transition-state theory on r2SCAN+rVV10 gives the reaction O-H* + Mo(PhEt)2 → O-Mo(PhEt)(PhEt·H)* (Mo(PhEt)2 = bis(ethylbenzene)molybdenum) at a full inhibitor layer of trimethoxy(propyl)silane (bound by Si(nPr)(OMe)3 + H* → SiC5H13O2* + CH4O; 2.8 per nm²), less one molecule per cell, on amorphous SiO2 surface with an OH density of 4.1 nm⁻² (1.45 nm² supercell, gas pressure 10 Pa) (remark: not checked against measurements; a spectator ligand has slipped on or left its metal; an unconfirmed saddle; one patch of a glass that a learned potential made; the product can fall back, so it assumes a further step that takes 1 s; the slab has a lower form; with estimated vibrations) a log10 of the net rate per site in s⁻¹ at 150 °C, ignoring competing reactions of -19.0, a log10 of the net rate per site in s⁻¹ at 250 °C, ignoring competing reactions of -18.4 and a log10 of the net rate per site in s⁻¹ at 350 °C, ignoring competing reactions of -17.9.

transition-state theory on rev-vdW-DF2//r2SCAN+rVV10 gives the reaction N-H* + MoCl5 → N-MoCl4* + HCl at a full inhibitor layer of acetylacetone (enol) (bound by Hacac + NH2* → C5H7O2* + NH3; 3.4 per nm²) on a-Si3N4 with 4.3 NH2/nm² and 4.3 NH/nm² (1.16 nm² supercell, gas pressure 10 Pa) (remark: not checked against measurements; from a constrained structure, not a true saddle; its edge-sharing tetrahedra may be unusually reactive; one patch of a glass that a learned potential made; the final products' energy is unknown; the slab has a lower form; with estimated vibrations) a log10 of the net rate per site in s⁻¹ at 250 °C, ignoring competing reactions of -49.8, a log10 of the net rate per site in s⁻¹ at 400 °C, ignoring competing reactions of -39.2 and a log10 of the net rate per site in s⁻¹ at 550 °C, ignoring competing reactions of -32.4.